| compound | case | theory | remark | uncorrected reaction energy for oxygen loss from the stoichiometric interface, referred to O₂ at 0 K [eV per O removed] |
|---|---|---|---|---|
| short-circuited Ru(0001)/Pca2_1-ZrO₂(111)/Ru(0001) heterostructure | 6 cation planes thick, hcp Ru strained to fit the film, abrupt single-domain model, polarization counted from cubic fluorite, with 1 O removed for each outermost cation at its top interface, polarized toward the top interface | r2SCAN+rVV10 | not checked against measurements; includes any change in the interface's reconstruction | 4.34 |
| orthorhombic (Pca2_1) Hf₀.₅Zr₀.₅O₂(001) ferroelectric capacitor with O-terminated RuO₂(100) electrodes at zero bias | 8 cation planes thick, ordered alloy, rutile RuO2 strained to fit the film, abrupt single-domain model, polarization counted from cubic fluorite, with 1/2 O removed for each outermost cation at its top interface, polarized toward the top interface, polarity named as it started | r2SCAN+rVV10 | not checked against measurements; the film didn't stay uniform, so its phase and any polarization are only the starting ones; the relaxation didn't fully converge; an electrode reconstructed; an energy is sensitive to spin; the reference film became distorted at an interface; includes any change in the interface's reconstruction | 3.22 |
| a shorted capacitor of polar (Pca21) Hf0.5Zr0.5O2 (001) between Si-ended CoSi2(001) electrodes | 8 cation planes thick, ordered alloy, fluorite-type CoSi2 strained to fit the film, abrupt single-domain model, polarization counted from cubic fluorite, with 1/2 O removed for each outermost cation at its top interface, polarized toward the top interface | r2SCAN+rVV10 | not checked against measurements; the electrode is strained by up to 5.1%; includes any change in the interface's reconstruction | 4.84 |
| short-circuited Mo(110)/Pca2_1-HfO₂(001)/Mo(110) heterostructure | 8 cation planes thick, bcc Mo strained to fit the film, abrupt single-domain model, polarization counted from cubic fluorite, with 1/2 O removed for each outermost cation at its top interface, polarized toward the top interface | RPBE on r2SCAN+rVV10 geometries | not checked against measurements; includes any change in the interface's reconstruction | 4.19 |